Simulation summary

paramelaconite (Cu4O3), P_O defect (site 1 of 2), on 1 of 12 sublattice sites | HSE06 (remark: doubtful: the average over energy may be far from the value at the Fermi level itself, and can even change the other way) | density of states within about 0.4 eV of the Fermi level 0.091 states/eV per atom | spin polarisation near the Fermi level -52.84 %
Ca4MgIn3 (space group R-3m), Ga substituting for In (14-fold site), 1 in 12 | r2SCAN | density of states within about 0.4 eV of the Fermi level 0.457 states/eV per atom
orthorhombic Al5AuIrLa (space group No. 44), neutral Au_Ir defect, 32-atom simulation cell | PBEsol | density of states within about 0.4 eV of the Fermi level 0.328 states/eV per atom
D022 tantalum trialuminide | PBEsol | density of states within about 0.4 eV of the Fermi level 0.184 states/eV per atom
Nb10Ge7 (space group P-31m) | r2SCAN | density of states within about 0.4 eV of the Fermi level 0.496 states/eV per atom
monoclinic Sn3Cu4AgNi4 (space group No. 8), Al_Sn defect (next to 2 Ag, 6 Cu and 4 Ni), on 1 of 9 sublattice sites | r2SCAN | density of states within about 0.4 eV of the Fermi level 0.472 states/eV per atom
IrPtSn4 (space group P4/mmm), Ni substituting for Ir, 1 in 4 | r2SCAN | density of states within about 0.4 eV of the Fermi level 0.292 states/eV per atom
tetragonal Cu4MgCa2 (space group No. 140) | mBEEF | density of states within about 0.4 eV of the Fermi level 0.428 states/eV per atom
tetragonal AgCdCa2 (space group No. 123) | MS-B86bl | density of states within about 0.4 eV of the Fermi level 0.686 states/eV per atom
orthorhombic Al4NiRu3 (space group No. 47), Co_Ni defect, dopant: Co, 16.7% | r2SCAN | density of states within about 0.4 eV of the Fermi level 0.539 states/eV per atom
Mg2TaPd9 (space group P4/mmm), In substituting for Mg, 1 in 8 | r2SCAN | density of states within about 0.4 eV of the Fermi level 0.621 states/eV per atom
TiAl2 (space group Cmmm), Mo substituting for Al (site 1 of 3), 1 in 24 | PBEsol | density of states within about 0.4 eV of the Fermi level 0.535 states/eV per atom
trigonal La3GeS2 (space group No. 164), Bi_Ge defect, on 1 of 4 sublattice sites | r2SCAN | density of states within about 0.4 eV of the Fermi level 0.418 states/eV per atom
monoclinic ordered Y3Mg1.5Zn0.5Ga (space group No. 8) | PBEsol | density of states within about 0.4 eV of the Fermi level 0.821 states/eV per atom | shear modulus (Hill average) 30.82 GPa | Young's modulus (Hill average) 78.14 GPa | highest zone-centre vibration of the computed cell 255.8 cm⁻¹ | energy of mixing from Y3Zn2Ga and Y3Mg2Ga in the P-3m1 structure -4.079 meV/atom | Poisson's ratio (Hill average) 0.268
tetragonal NiCoRu2Sr4Si4 (space group No. 121) | HSE06 | density of states within about 0.4 eV of the Fermi level 0.442 states/eV per atom | shear modulus (Hill average) 31.97 GPa | Young's modulus (Hill average) 75.38 GPa | highest zone-centre vibration of the computed cell 436.7 cm⁻¹ | energy of mixing from Sr2RuCoSi2 and Sr2RuNiSi2 in the P-4m2 structure -1.088 meV/atom | Poisson's ratio (Hill average) 0.179
MAX-phase GaMo2C, S_C defect, on 1 of 8 sublattice sites | HSE06 | density of states within about 0.4 eV of the Fermi level 0.386 states/eV per atom
orthorhombic Ni3Co3WTa (space group No. 38) | SG4 | density of states within about 0.4 eV of the Fermi level 0.702 states/eV per atom
trigonal niobium diboride (space group No. 164), Bi_Nb defect, on 1 of 18 sublattice sites | optB86b-vdW | density of states within about 0.4 eV of the Fermi level 0.349 states/eV per atom
orthorhombic In5Zr2Mg (space group No. 55), Pb_In defect (site 2 of 3), on 1 of 20 sublattice sites | PBEsol | density of states within about 0.4 eV of the Fermi level 0.459 states/eV per atom
monoclinic TaCaSr2O6 (space group No. 14), La_Ca defect, on 1 of 4 sublattice sites | vdW-DF-cx | density of states within about 0.4 eV of the Fermi level 0.861 states/eV per atom
trigonal ordered NbMoS1.5Se2.5 (space group No. 156), As_Se defect (site 2 of 5), on 1 of 15 sublattice sites | rVV10 | density of states within about 0.4 eV of the Fermi level 0.590 states/eV per atom
tetragonal Ir3MoZr4 (space group No. 139), Fe_Ir defect (site 2 of 2), on 1 of 12 sublattice sites | r2SCAN+rVV10 | density of states within about 0.4 eV of the Fermi level 0.425 states/eV per atom | spin polarisation near the Fermi level 7.44 % | net spin moment of the cell 0.928 μB | largest spin moment on one atom 1.850 μB
tetragonal GaNiZr4 (space group No. 124) | LDA | density of states within about 0.4 eV of the Fermi level 1.180 states/eV per atom
Ba3Ca (space group P4/mmm), neutral Ba-on-Ca antisite, 32-atom cell | PBEsol | density of states within about 0.4 eV of the Fermi level 1.482 states/eV per atom